Computed values

When La3Ti2N6 (I4/mmm) is calculated with r²SCAN, the average volume per atom is 15 A^3/atom.
We ran r²SCAN on CaLa2Fe3C6 (Amm2) and found that its magnetization M is 0.0 μB per atom.
When In2Sb2Te3 (R-3m) is calculated with rev-vdW-DF2, the magnetization M is 0.0 μB per atom.
When In2HfTi2Mo4S14 (P312) is calculated with PBEsol, the shear modulus G is 18 GPa and the Young's modulus is 45 GPa.